compound, case, theory, remark, "log10 of the reactive sticking coefficient at 300 °C, neglecting site blocking by the layer"
reaction Ru(cymene)(tmm)* → Ru(cyclo[C(CH(CH3)2)CHCHC(CH2)CHCH])(tmm)* + H* on Ru(0001) precovered with 7.5 CO per nm², "1.59 nm² cell, cymene: p-cymene, tmm: trimethylenemethane", harmonic transition-state theory on rev-vdW-DF2, "this method missed its lab check on clean surfaces' barriers; any barrier to entering the layer is left out; may be too fast, as any rise to the separated fragments isn't counted", 0.0
the reaction Mo((CH3)3CN)2Cl2* → Mo((CH3)3CN)2Cl* + Cl* on Mo(110) precovered with 6.8 Cl per nm², 1.75 nm² cell, harmonic transition-state theory on r2SCAN+rVV10//rev-vdW-DF2, "the same calculation in rev-vdW-DF2 missed its lab check on clean surfaces' barriers; an earlier saddle may be higher; may be too fast, as any rise to the separated fragments isn't counted", 0.0